Calculations on Mo4GaC2P (P-6m2, No. 187) with DFT-PBEsol yield a reflectance (589 nm) of 55.46 %, a n(589 nm) of 2.834, an absorption index k at 589 nm of 3.279, a n(193 nm) of 2.229 and an absorption index k at 193 nm of 2.770.

Calculations on carbon diselenide (Cmce, No. 64) with DFT-HSE06 (remark: doubtful: it includes the strain energy of another functional's geometry) yield an E_form of 0.72 eV/atom.

With DFT-r2SCAN, we obtain for YWO4 (Cmmm, No. 65) ((010) in-plane biaxial strain of +1.5%) an average volume per atom of 13.3 A^3/atom.

Calculations on Sc2Mn2Ga2C (C2/m, No. 12) with vdW-DF3-opt2 yield a density of electronic states g(E) within roughly 0.2 eV on either side of the Fermi level of 0.588 states/eV per atom.

Calculations on Rb2K2CdBi2 (R-3m, No. 166) ((10-10) in-plane biaxial strain of -1%) with DFT (LDA) yield a calculated direct band gap of 0.395 eV.

With GW (G0W0@r²SCAN), we obtain for Cs2InBiI6 (Fm-3m, No. 225) a calculated direct band gap of 0.963 eV.

Calculations on Mn5Fe2Pt7 (P4/mmm, No. 123) with DFT-HSE06 (remark: not the ground state) yield a density of electronic states g(E) within roughly 0.4 eV on either side of the Fermi level of 0.310 states/eV per atom, an electron spin polarization in an energy window around EF of -31.02 % and a largest atomic spin magnetic moment of 4.379 μ_B.

Calculations on Sc5Tl3 (P4/mmm, No. 123) with MACE-MPA-0 (machine-learned potential) (remark: doubtful: it relaxed to a cell whose proportions differ from the given one's by over 8%; without LO-TO splitting) yield an ω_max(Γ) of 187 1/cm.

Calculations on C16H10O4S10 (P-1, No. 2) (external pressure of 2 GPa) with rVV10 (remark: doubtful: the cell isn't fully relaxed; without LO-TO splitting) yield an ω_max(Γ) of 3116 1/cm.

With DFT (LDA), we obtain for RuNi7Si8 (Cm) (remark: doubtful: it includes the strain energy of another functional's geometry) an E_form of -0.59 eV/atom.

Calculations on Hg7Se5Te2 (R3m) (+0.75% biaxial strain in the (0001) plane) with DFT-PBEsol yield an E(ε) − E(0) of 0.830 meV/atom and an average in-plane stress (tensile positive) of 0.592 GPa.

Calculations on Sr3Fe3Si2NbO14 (P321) (spins up-up-down) with OFR2 yield a magnetization M of 0.22 μB/atom.